DFT results

* tin interstitial embedded in the layer of an unsupported 1T-SnSe2 monolayer: r2SCAN+rVV10 (remark: depends on the cell's size; a carrier spreads over the cell; the same atoms are lower as another defect; not checked against measurements) binding energy of the free neutral atom to the sheet (positive if bound) 2.47 eV
* TeEt2 adsorbed on bare Cu(111), non-dissociative adsorption, θ = 1.14 nm⁻²: rev-vdW-DF2 (remark: the same calculation in r2SCAN+rVV10 missed its lab check) adsorption energy (negative if bound) -1.30 eV